We ran optB88-vdW//rev-vdW-DF2 on the reaction cyclo[CCH2CH2CHCHCHCH2CH]* → cyclo[CCH2CHCHCHCHCH2CH]* + H* on Al-terminated θ-CuAl2(001) (remark: not checked against measurements) and found that its ΔE of reaction with adsorbates at infinite separation is 0.62 eV.

When an O atom (of a hydroxyl; neighbours Ga at 1.84 Å (which has 4 O), In at 2.20 Å (6 O); H at 0.967 Å; 0.97 Å from the defect) at interstitial H (charge -1; as a hydroxyl; nearest metals Ga at 2.5 Å, Zn at 2.7 Å, In at 2.7 Å, Zn at 3.1 Å and In at 3.2 Å) in amorphous InGaZnO_x (In/Ga/Zn molar ratio 4/1/1) is calculated with LAK ΔSCF on r2SCAN geometries (remark: a learned potential made the glass; it may ionize in a larger cell; metals trap two of the electrons, and in HSE06 such forms are almost never as stable as charge +1; without the cell's charged background, about 0.2 eV higher per unit of positive charge), the O 1s core-level shift (CLS) from the mean O binding energy in the pristine film is 2.18 eV.

We ran r2SCAN+rVV10 on r2SCAN geometries on an additional potassium atom in the amorphous SrTiO3 matrix (defect charge +1, EF at mid-gap, mean over cells (lowest-energy site in each)) (remark: not checked against measurements; a learned potential made the glass) and found that its formation energy in the K-rich limit (bulk K reference) is -2.03 eV and its E_sol vs. isolated K atom is -2.95 eV.

When antisite disorder in W5Si3 [I4/mcm] (long-range order parameter 0.76, where 1 is ordered and 0 random) is calculated with LDA on PBEsol geometries, the electronic density of states at the Fermi energy, N(EF) is 0.54 states/(eV atom) and the E − E_perfect per atom is 0.140 eV per atom.

When an additional aluminum atom in the amorphous Ta4N matrix (geometry-optimized from the largest cavities, site average) is calculated with PBEsol on r2SCAN geometries (remark: not checked against measurements; a learned potential made the glass), the formation energy in the Al-rich limit (bulk Al reference) is -0.38 eV.

We ran RPBE on rescaled r2SCAN geometries (VASP) on interstitial carbon at an intrinsic stacking fault on the (111) plane of cubic ruthenium [Fm-3m] (remark: not checked against measurements) and found that its E_seg at the most favorable fault site, negative for attraction to the fault is 0.926 eV and its segregation energy at the lowest-energy site near the fault (negative = bound) is 0.091 eV.

When the formation of [Au(C6H5N3)(H2O)3]³⁺ from [Au(H2O)4]³⁺ and C6H5N3 in water with loss of H2O (ligand, in any protonation state: benzotriazole) is calculated with r2SCAN-D4/SMD//B3LYP-D4 with no outer waters (remark: the same calculation in ωB97M-V/SMD missed its lab check; the method's mean absolute error on like measurements is 8.8 log units), the log stability constant (log₁₀ K) at 25 °C is 13.0.

When the CrOCl + Cl⁺ + 2e⁻ channel in the electron ionization of gas-phase CrOCl2 is calculated with r2SCAN-D4//ωB97X-D3(BJ) (remark: not checked against measurements), the 0 K thermochemical limit for the reaction is 16.88 eV.

We ran B3LYP-D4/C-PCM with no outer waters on [VF3(OH)(H2O)2] in aqueous solution (distorted octahedral, S = 1/2) and found that its highest normal-mode frequency (harmonic) is 3826 cm-1.

We ran DFT (r2SCAN) on a Si monovacancy neighboring F substituting for O (V_Si–F_O) in α-quartz silica [P3221] (charge -1, C1 symmetry, local vibrational mode: the highest of 2, mainly a stretch of O-O, in a phonon gap) (remark: its lab check passed, but had no case like this) and found that its ν_harm is 995 cm-1, its harmonic LVM frequency with the defect's ¹⁶O replaced by ¹⁸O is 976 cm-1 and its localized-mode frequency in the harmonic approximation with an O at 1.48 Å from the defect's O labeled as ¹⁸O rather than ¹⁶O is 971 cm-1.

When an O atom (of a hydroxyl; neighbours Ga at 1.82 Å (which has 4 O), Ga at 1.97 Å (6 O); H at 0.979 Å; 0.98 Å from the defect) at interstitial H (charge +1; as a hydroxyl; nearest metals Ga at 2.3 Å, Ga at 2.4 Å, Ga at 2.5 Å, Ga at 2.5 Å and Ga at 3.1 Å) in amorphous Ga-Zn oxide (Ga:Zn = 5:1) is calculated with HSE06 ΔSCF on r2SCAN geometries (remark: a learned potential made the glass; without the cell's charged background, about 0.2 eV higher per unit of positive charge), the O 1s core-level shift (CLS) from the mean O binding energy in the pristine film is 1.20 eV.

When a F self-interstitial (F_i) in cubic calcium fluoride (charge-state-specific ground-state geometry) is calculated with hybrid DFT (HSE06) (remark: not checked against measurements), the Ω_rel at q = 0 is 7.5 Å^3.

When Pt on Si's site in 4H-SiC [P63mc] (4H polytype, hexagonal (h) Si site, charge -1, 3 unpaired electrons, no free-carrier scattering, 1e20 defects/cm³) is calculated with PBEsol (partly with r2SCAN force constants) + T-matrix and Boltzmann transport (remark: the same calculation in r2SCAN missed its lab check on dopants that give free carriers; the defect's scattering is probably a little low; leaves out scattering by the defect's spin or reorientation; from a small supercell, whose images affect the defect strongly), the avg. phonon-defect scattering rate (ΔIFC only, f = 2 THz) is 0.10 ns⁻¹, the avg. phonon-defect scattering rate (ΔIFC only, f = 3 THz) is 0.59 ns⁻¹, the avg. phonon-defect scattering rate (ΔIFC only, f = 4 THz) is 2.4 ns⁻¹, the avg. phonon-defect scattering rate (ΔIFC only, f = 6 THz) is 53 ns⁻¹, the avg. phonon-defect scattering rate (ΔIFC only, f = 8 THz) is 130 ns⁻¹ and the avg. phonon-defect scattering rate (ΔIFC only, f = 12 THz) is 93 ns⁻¹.

We ran RPBE on rescaled r2SCAN geometries on a free-standing 0.72 nm thick (100) film of Cu [Fm-3m] (4 atomic layers) (remark: not checked against measurements) and found that its excess energy with respect to bulk at 0 K is 0.260 eV per atom and its energy relative to bulk, normalised to the nominal surface area (T = 0 K) is 1.23 J/m².

We ran HSE06 on r2SCAN geometries on an O atom (bonded to 4 In; 3.82 Å from the defect) at an O vacancy (charge 0; the missing O was bonded to 3 In; nearest metals In at 1.9 Å, In at 2.4 Å, In at 3.1 Å, In at 3.7 Å and In at 3.8 Å) in amorphous In2O3 (remark: such values missed their lab check; a learned potential made the glass; the structure isn't a minimum in HSE06; it may ionize in a larger cell; includes a lasting rearrangement of the glass; the sign means little, as η is near 1) and found that its nuclear quadrupole coupling constant C_Q of ¹⁷O is -2.75 MHz.

We ran DFT (r2SCAN) on an In atom (bonded to 5 O at 2.05 to 2.20 Å) in non-crystalline In-Ga oxide of metal composition In:Ga = 1:1 (sample 2, generated by quenching, no defect introduced) (remark: such values missed their lab check, which had only other elements; a learned potential made the glass) and found that its ¹¹⁵In quadrupole coupling C_Q (eQV_zz/h) is -144 MHz and its quadrupolar asymmetry parameter ηQ is 0.61.

We ran DFT (r2SCAN) on an O atom (bonded to 2 Ga and 1 Zn; 2.31 Å from the defect) at an O vacancy (charge 0; the missing O was bonded to 1 In and 3 Ga; nearest metals In at 1.8 Å, Ga at 2.0 Å, Ga at 2.3 Å, Ga at 2.3 Å and Zn at 3.5 Å) in amorphous In-Ga-Zn oxide (In:Ga:Zn = 2:3:1) (remark: not checked against measurements; a learned potential made the glass; with the core hole its sign may differ) and found that its initial-state O 1s core-level binding energy shift relative to the O average in the defect-free film is 0.06 eV and its initial-state O 1s core-level binding energy shift relative to the same atom in the defect-free structure is 0.47 eV.

We ran DFT-LDA on Ca-doped monoclinic Hf0.5Zr0.5O2 (P21/c) with Ca on 3.12% of cation sites and charge-compensating vacancies on 1.56% of O sites (in-plane lattice fixed to the polar phase's (001) plane at -2% biaxial strain, most stable orientation of this phase, one Zr16Hf15CaO63 special quasirandom structure) (remark: not checked against measurements) and found that its film energy relative to the polar orthorhombic phase (Pca2_1) film is -22.8 meV per formula unit.

We ran DFT (r2SCAN) on Pca2₁ HfO2 with Al on 3.12% and Nb on 3.12% of the cation sites (zero stress, one Hf30AlNbO64 SQS supercell, coherent switching, oxygen moving across the cation planes, Pbcm pathway) (remark: the same calculation in r2SCAN+rVV10 missed its lab check; real films switch at far lower fields) and found that its Ec,int from the path's maximum slope, forward direction is 16.7 MV/cm and its homogeneous-switching coercive field from the path's steepest slope, backward is 16.4 MV/cm.

We ran rev-vdW-DF2 on the Ir(CH2CHCH2)(CO)3 + H → Ir(CO)3 + CH3CHCH2 reaction with all species adsorbed on Ir(211) (remark: this method puts whole depositions too far uphill) and found that its ΔE of reaction with adsorbates at infinite separation is -1.68 eV.

When the reaction aniline → NHPh* + H* (by N-H scission, opening one of the surface's Si-Ge bonds) on Si0.5Ge0.5(100), with OH on each dimer's Si and H on its Ge, on alternate sides of the row (1.22 nm² surface unit cell) is calculated with r2SCAN+rVV10 (remark: this method missed its lab check on barriers; a higher saddle may lie on the way; one random arrangement of the alloy), the activation barrier from the adsorbed state is 0.95 eV and the ETS − E(separated reactants) is 0.19 eV.

When an O atom (bonded to H and C, and to Zr of the surface; donating an H bond to O) of intact adsorbed iPrOH on hydroxylated monoclinic ZrO2(-111), with 4.5 bridging OH per nm² (coverage 0.75 per nm²) is calculated with r2SCAN ΔSCF on r2SCAN+rVV10 geometries (remark: its lab check passed, but had no case like this; a bond of the surface opens), the oxygen 1s ionisation energy referred to the adsorbate-free surface's vacuum level after calibration against a single measured line is 537.05 eV, the ΔBE(O 1s) vs. the substrate peak is 2.39 eV, the initial-state term of ΔEB(O 1s) relative to the substrate line is 1.27 eV and the O 1s final-state shift vs. the substrate line is 1.12 eV.

We ran r2SCAN+rVV10 on H2O on clean Ta(110) (coverage 0.81 per nm², reacted: split into OH (on Ta) and H (on Ta), 1 O-H bond opened) (remark: this method missed its lab check; other products may be lower) and found that its reactive adsorption energy from the gas (negative if exothermic) is -3.48 eV.

We ran r2SCAN+rVV10 on Ta_2 cluster on the clean MgO(100) surface (lowest in energy among the flat-lying isomers) and found that its shortest Ta-Ta distance in the cluster is 2.33 Å, its d_min(O_surf) is 2.02 Å, its net atomic charge summed over the cluster, Bader method is -0.15 e, its net Hirshfeld spin moment of the cluster is 0.0 μB and its adhesion energy relative to the free cluster frozen in its supported geometry (positive = bound) is 3.78 eV.